DFT results

1. Ba4 Nb4 O11 (Cmmm, No. 65): r2SCAN states at the Fermi level 0.28 per eV per atom
2. Ge1 Mn2 Zn1 (P4/mmm, No. 123): r2SCAN states at the Fermi level 0.33 per eV per atom